Calculations on H interstitial in 1:3:2 (In:Ga:Zn) amorphous In-Ga-Zn oxide with DD-PBE0 + transition-state theory with r²SCAN prefactors (remark: a learned potential made the glass; the activation energy is too high, to judge by measurements) yield a standard deviation over samples of the activation energy of the defect's diffusivity at charge +1, 100 to 400 °C of 0.16 eV.